DFT results

Calculations on BeB2H2 (P-3m1, trigonal) with PBE yield a density of 1.91 g/cm³, a cohesive energy of 3.71 eV/atom and a states at Fermi level of 0.08 per eV per atom. Calculations on PbW2O7 (lead tungsten oxide) (Fmm2, orthorhombic) with r²SCAN yield a density of 8.80 g/cm³, an energy above competing phases of 141 meV/atom and a cohesive energy of 5.90 eV/atom. With r²SCAN+U, we obtain for CoPd2O4 (cobalt palladium oxide) (Imma, orthorhombic) a density of 6.79 g/cm³, an energy above competing phases of 129 meV/atom and a states at Fermi level of 0.03 per eV per atom. With r²SCAN+rVV10, we obtain for Cs2ReF6 (P-3m1) a density of 5.74 g/cm³, an energy above competing phases of -73 meV/atom and a cohesive energy of 4.49 eV/atom. With r²SCAN+rVV10, we obtain for Tl2TeSe4 (Cmcm) a density of 6.94 g/cm³, an energy above competing phases of 10 meV/atom and a cohesive energy of 2.79 eV/atom. With r²SCAN, we obtain for KAgPdF6 (potassium silver palladium fluoride) (P3m1, trigonal) a density of 5.06 g/cm³, an energy above competing phases of 27 meV/atom and a cohesive energy of 3.31 eV/atom. With r²SCAN+U, we obtain for Li4CoTiO6 (lithium cobalt titanium oxide) (C2/m, monoclinic) a density of 3.80 g/cm³ and an energy above competing phases of 8 meV/atom. Calculations on Ni2SbTe2 (P63/mmc) with r²SCAN+rVV10 yield a density of 7.88 g/cm³, an energy above competing phases of -29 meV/atom, a cohesive energy of 3.81 eV/atom and a states at Fermi level of 0.43 per eV per atom.